- RhCl(PF₃)₂ on NH-precovered Rh(111) (5.7 NH/nm²), slab area 1.57 × 10⁻¹⁴ cm² per cell: rev-vdW-DF2 (remark: this method missed its lab check on clean surfaces; it may split as it lands) E_ads − E_ads(clean surface), positive if weaker 0.22 eV
- gas-phase reaction NbF5(PMe3) → NbF5 + PMe3: PBE0-D3(BJ) (remark: not checked against measurements) DH_298 (bond dissociation enthalpy) 111.5 kJ/mol, ΔS of reaction at T = 298 K and p = 1 bar 141 J/(mol K)
- gas-phase reaction Ga(OtBu)3 → Ga(OH)(OtBu)2 + Me2C=CH2: CCSD(T)//PBE0-D3(BJ) (remark: not checked against measurements) ΔH^‡(298 K), single step 249.7 kJ/mol
- gas-phase reaction Cu(hfac)2(SMe2) → Cu(hfac)2 + Me2S, hfac: hexafluoroacetylacetonato: a collision-limit estimate on ωB97M(2)//PBE0-D3(BJ) (remark: not checked against measurements) upper-bound log10 k(p→∞) at 200 °C, with k in s⁻¹ 11.7, upper-bound log10 k(p→∞) at 300 °C, with k in s⁻¹ 12.8
- the gas-phase ion-pair formation e⁻ + Ta(NtBu)(NMe2)2 → Ta(NtBu)(NMe2)⁺ + NMe2⁻ + e⁻: r²SCAN-D4//ωB97X-D3(BJ) (remark: not checked against measurements) thermochemical reaction threshold ΔE(0 K) 9.33 eV
- [In(C₄H₅O₆)(H₂O)₅]²⁺ in aqueous solution, octahedral, singlet, ligand bound by 1 carboxyl O, protonated at alcohol O ×2 and carboxyl O; ligand, in any protonation state: L-tartrate: B3LYP-D4/C-PCM with no outer waters highest ν_harm 3791 cm⁻¹
- bare Ru(0001), (2,4-dimethylpentadienyl)(ethylcyclopentadienyl)ruthenium adsorbed on a full inhibitor layer of aniline (bound by aniline → C6H6N* + ½ H2; 1.9 per nm²), less one molecule per cell,, 1.57 nm² cell, gas at 10 Pa: transition-state theory on r²SCAN+rVV10 (remark: not checked against measurements; with estimated vibrations) log10(θ) at adsorption-desorption equilibrium for the intact molecule, 250 °C, reactions ignored 0.0
- zinc blende ZnTe, substitutional hafnium on the zinc site: r²SCAN+rVV10 (remark: this charge state isn't settled) r_min(Hf–Te), charge state q = 0 2.78 Å, off-center distance of the Hf dopant, charge state 0 0.01 Å
- hexagonal lanthanum sesquioxide, substitutional titanium on the lanthanum site, energetically preferred configuration in each charge state: r²SCAN (remark: the supercell may bias an open shell's anisotropy; not checked against measurements) change in formation energy per unit tensile biaxial strain in the (001) plane for charge state +2 with the Fermi level at the valence band maximum 192 meV/%, minimum ∂E_form/∂ε over orientations, uniaxial tension along [100] with lateral relaxation, charge state +2, Fermi level at E_v 12 meV/%, formation energy change per unit tensile strain under [100] uniaxial stress, highest value over orientations, q = +2, E_F at the valence band maximum 49 meV/%
- o-HfO₂ (Pca2₁, polar) with 3.12% of O sites vacant and uncompensated, (111) film at -2% biaxial strain, Hf32O62 cell, uniform polarization reversal with oxygen crossing the cation planes, through Pbcm: HSE06 on r²SCAN+rVV10 geometries (remark: not checked against measurements) switching barrier E_b 158.9 meV per formula unit
- KAu4Sn6 in Fddd, r2SCAN structure, axes a < b < c: r²SCAN + SOC G/A (ballistic) across (111) 0.296 ×10¹⁵ S/m²
- Σ5 (310)[001] symmetric tilt grain boundary in C11b WSi2: r²SCAN maximum interstitial hole radius (hole center to nearest nucleus) 2.00 Å
- gas-phase dissociative ionization e⁻ + (CH2SiH2)3 → C3H11Si3 (SMILES [CH]1[SiH2]C[SiH2]C[SiH2]1) + H⁺ + 2 e⁻, parent molecule: 1,3,5-trisilacyclohexane: r²SCAN-D4//ωB97X-D3(BJ) (remark: not checked against measurements) thermochemical reaction threshold ΔE(0 K) 17.59 eV
- gas-phase reaction of Ir(CH₂CHCH₂)(CO)₃ with SiH₂Cl₂ giving the oxidative-addition product Ir(CH₂CHCH₂)(SiH₂Cl)Cl(CO)₃: PW6B95-D3(BJ)//ωB97X-D3(BJ) (remark: the same calculation in ωB97M-V missed its lab check on transition metals' reaction enthalpies) Δ_rH(298 K) 21.6 kJ/mol
- amorphous SiO2 with 4.1 OH per nm², trichloro(cyclopentadienyl)hafnium adsorbed on a full inhibitor layer of bis(dimethylamino)dimethylsilane (bound by SiMe2(NMe2)2 + H* → SiC4H12N* + C2H7N; 2.1 per nm²), 1.45 nm² cell: r²SCAN+rVV10 (remark: one patch of a glass that a learned potential made; the slab has a lower form) nearest-neighbor distance from the molecule's H to surface O 2.43 Å, height of the precursor's Hf relative to the undisturbed layer's topmost non-H atom 1.5 Å, Q_Bader(adsorbate) -0.01 e
- dinickel silicide in No. 62, substitutional tungsten on the nickel site, 4c Ni position, closest atom Si at 2.32 Å: LAK + defect scattering theory (remark: not checked against measurements) average residual resistivity per at.% over crystal directions, dilute limit 34.1 μΩ cm per at.%
- w-Al₀.₇₅Sc₀.₂₅N:La with La at 16.7% of cation sites, (0001) film, in-plane biaxial strain +2%, a single quasi-random Al₂₈Sc₁₂La₈N₄₈ configuration: LDA (remark: not checked against measurements) lattice parameter a 3.407 Å, c-axis lattice parameter 5.005 Å
- a-InGaZnO (In:Ga:Zn = 4:2:3), O atom (neighbours In at 2.05 Å (which has 5 O), In at 2.10 Å (5 O), In at 2.11 Å (6 O)), quenched structure 2, no defects: LAK ΔSCF on r²SCAN geometries (remark: not checked against measurements; a learned potential made the glass) O 1s core-level shift (CLS) from the mean O binding energy in the pristine film -0.36 eV
- gaseous Fe(nacnac)3, nacnac: N,N'-dimethyl-2,4-pentanediiminato: ωB97M-V//PBE0-D3(BJ) (remark: a ground state's spin is unsure) multiplicity (2S + 1) of the ground state 2
- dissociative ionization of gas-phase SnBrI₃ by electron impact to give SnBrI₂⁺ + I + 2e⁻: r²SCAN-D4//ωB97X-D3(BJ) (remark: not checked against measurements) thermochemical reaction threshold ΔE(0 K) 10.13 eV
- reaction N(CH3)2* + NH3* → HN(CH3)2* + NH2* on N-terminated ε-TaN(10-11): harmonic transition-state theory on r²SCAN+rVV10//rev-vdW-DF2 (remark: the same calculation in rev-vdW-DF2 missed its lab check on barriers) log10 of the forward rate coefficient in s⁻¹ per surface site at 200 °C, for unit coverages of the reactants 0.9, log10 of the forward rate coefficient in s⁻¹ per surface site at 300 °C, for unit coverages of the reactants 2.9, log10 of the forward rate coefficient in s⁻¹ per surface site at 400 °C, for unit coverages of the reactants 4.2, log10 of the reverse rate coefficient in s⁻¹ per surface site at 300 °C, for unit coverages of the reacting species 0.6
- gas-phase negative ion formation via e⁻ + SiClBrI₂ → SiClBrI + I⁻: ωB97M-V//ωB97X-D3(BJ) (remark: not checked against measurements) thermochemical reaction threshold ΔE(0 K) 0.00 eV
- the aqueous reaction HOOCCOOH + Hf(OH)3(OHf(OH)3) → Hf(OH)3(OC(O)(C(O)(OH))) + Hf(OH)4, undissociated molecules at 1 mol/L in pure water, no explicit solvent: PBE0-D3(BJ)/SMD//B3LYP-D4 (remark: checked against only a few measurements) Gibbs free energy of reaction at 25 °C -3.9 kJ/mol
- free-standing HfO₂ slab (parent phase: polar orthorhombic Pca21, orientation: (101), cation layers: 8), polarization axis c, +3% applied biaxial strain, adsorbate-free: one-shot HSE06 on r²SCAN+rVV10 orbitals and geometries (remark: not checked against measurements; it may have no barrier to the lower form; only metastable; the k-mesh can miss a band edge) IP of the P+ surface 5.79 eV, E_vac − E_VBM at the negative polar surface 7.24 eV, electron affinity (positive polarization face) 1.55 eV, χ (P⁻ surface) 3.00 eV, calculated bandgap energy (counting any surface states) 4.24 eV
- gas-phase ion-pair formation e⁻ + nPrSH → CH3CH2CH2S⁺ (rearranged) + H⁻ + e⁻, parent molecule: 1-propanethiol: r²SCAN-D4//ωB97X-D3(BJ) (remark: not checked against measurements) thermochemical reaction threshold ΔE(0 K) 9.77 eV
- TiCl₄ adsorbed on the clean AlN(101̄0) surface, intact molecule, surface coverage 1.08 nm^-2: r²SCAN+rVV10 (remark: partly dissociated, with a bond stretched by over 18%) Bader net charge on the adsorbed molecule or its fragments -1.04 e, adsorbate-induced shift of the vacuum level 0.62 eV
- a-InZnO (In:Zn = 1:1), O atom (bonded to 1 In and 3 Zn at 1.94 to 2.23 Å), quenched structure 4, no defects: HSE06 on r²SCAN geometries (remark: such values missed their lab check; a learned potential made the glass; the sign means little, as η is near 1) ¹⁷O quadrupole coupling constant (C_Q) 2.06 MHz
- 8-formula-unit brookite TiO₂ cell containing 2 Dy in place of Ti and 1 vacant O site, most stable of the configurations tested, unstressed P1̄ structure: HSE06 on r²SCAN+rVV10 geometries (remark: not checked against measurements; the brookite cell is probably only metastable; the brookite cell is partly reconstructed; the brookite cell's phonons weren't tested; 4f levels left out) calculated bandgap energy 4.87 eV
- a-InGaZnO (In:Ga:Zn = 1:1:2), O atom (bonded to 4 Zn; 2.56 Å from the defect) at an O vacancy holding one H (charge +1; as H on metal; the missing O was bonded to 1 In, 1 Ga and 2 Zn; nearest metals Zn at 1.6 Å, In at 2.0 Å, Ga at 2.5 Å, Zn at 3.1 Å and Zn at 3.3 Å): r²SCAN (remark: not checked against measurements; a learned potential made the glass; includes a lasting rearrangement of the glass; without the cell's charged background, about 0.2 eV higher per unit of positive charge; with the core hole its sign may differ) initial-state contribution to the O 1s binding energy shift from the average over O atoms in the defect-free film 0.51 eV, initial-state ΔBE(O 1s) vs. the same atom without the defect 0.25 eV
- cyclo[CH₂CH₂CH₂CH₂CH₂] on Si-terminated tetragonal MoSi₂(112): rev-vdW-DF2 ΔZPE_ads 0 eV, net adsorbate charge (Bader partitioning of the electron density) -0.05 e, adsorption-induced work function shift Δφ for a surface area of 1.24 nm² per adsorbate -0.12 eV, harmonic ν_max of the adsorbate 2995 cm⁻¹
- the gas-phase reaction Hf(CH3)2Cp2 → Hf(cyclo[CCHCHCHCH])(CH3)Cp + CH4: transition-state theory on ωB97M-V//PBE0-D3(BJ) with Lindemann falloff (remark: this method missed its lab check on main-group rates) log10 k (s⁻¹) at 300 °C in 100 Pa N₂ -9.3
- the reaction 1/2 [ScBr3]2(g) + 3 [AlI3]2(g) + 6 H2(g) → Al3Sc(s) + 3 AlBrI2(g) + 12 HI(g): optB88-vdW//rev-vdW-DF2 (remark: this method missed its lab check, putting depositions too far uphill) electronic contribution to the reaction energy 15.30 eV, Δ_rG at 200 °C, p_i = 1 bar for every gas 10.73 eV, Δ_rG at 300 °C, p_i = 1 bar for every gas 9.89 eV, Δ_rG at 400 °C, p_i = 1 bar for every gas 9.07 eV